Calculations on Cs2PbZnCl6 (Fm-3m) with r²SCAN+rVV10 yield a NN Zn–Cl separation of 2.45 Å, a NN Pb–Cl separation of 2.82 Å and a NN Cs–Cl separation of 3.73 Å.
Calculations on K$_{2}$YF$_{6}$ (P$\bar{6}$2m) with r2SCAN yield a NN Y–F separation of 2.26 Å and a NN K–F separation of 2.61 Å.
With r2SCAN, we obtain for YPdSn3 (I4mm) a NN Pd–Sn separation of 2.55 Å and a NN Y–Sn separation of 3.39 Å.
Calculations on MnPd$_{4}$In$_{3}$ (P4/mmm) with r2SCAN yield a NN Mn–Pd separation of 2.78 Å and a NN Pd–In separation of 2.78 Å.